- MoO3·2H2O (space group #1): r2SCAN+U+rVV10 phonon energy ħω below which 90% of the lattice screening arises 124 meV